Simulation summary

WC run on Ba2AgIn2O6 (space group C2/m, No. 12) (remark: doubtful: it includes the strain energy of another functional's geometry) finished: formation energy = -1.64 eV per atom
PBEsol run on RbKNaAs (space group P63mc) finished: formation energy = -0.34 eV per atom
PBEsol run on Cd2Hg3S3Se2 (space group R-3m, No. 166) finished: formation energy = -0.22 eV per atom
HSE06+D3(BJ) run on C7H5I2NO2 (space group P-1, No. 2) finished: formation energy = -0.14 eV per atom
r²SCAN run on CdZn3SeTe3 (space group Amm2, No. 38) finished: formation energy = -0.57 eV per atom
r²SCAN run on GeSc2Te4 (space group I-4m2, No. 119) finished: formation energy = -0.94 eV per atom
r²SCAN run on Mg3CuZn2CdSi2 (space group Amm2, No. 38) finished: formation energy = -0.04 eV per atom
HSE06 run on Li4B4TeSSe6 (space group P1, No. 1) finished: formation energy = -0.63 eV per atom
HSE06 run on In8N3As4Sb (space group P3m1, No. 156) (remark: doubtful: it includes the strain energy of another functional's geometry) finished: formation energy = 0.07 eV per atom
OFR2 run on NiCo2CuAl4 (space group R-3m) (remark: doubtful: it includes the strain energy of another functional's geometry) finished: formation energy = -0.49 eV per atom
PBEsol run on LiSeO2F (space group P2_1/m, No. 11) finished: formation energy = -1.57 eV per atom
SevenNet-l3i5 (machine-learned potential) run on Mn3Cu2Zn3 (space group Immm, No. 71) finished: formation energy = 0.00 eV per atom